Calculated properties

We ran PBEsol+U on Y2NbVO8 (I-4) (remark: doubtful: it includes the strain energy of another functional's geometry) and found that its energy of mixing from YNbO4 and YVO4 in the I41/a structure is 5.662 meV/atom.